DFT results

With HSE, we obtain for a (001)-oriented surface of Cs$_{2}$AgCl (Cmcm) (14.6 Å thick film) (remark: doubtful: it includes the strain energy of another functional's geometry) a surface energy of 0.15 J/m2. With HSE, we obtain for ScGeTaO6 (P42nm) a calculated smallest direct gap of 4.089 eV. With GGA-PBEsol, we obtain for Al at the Ge position (next to 4 Ge and 4 Hf) in HfAgGe$_{2}$ (P4/nmm) (substituted fraction x = 1/16) a substitution energy of 0.12 eV. With r²SCAN, we obtain for a (100)-oriented surface of PtPdZn$_{4}$ (C2/m) (12.2 Å thick film) a density of states within about 0.2 eV of the Fermi level of 0.253 states/eV per atom.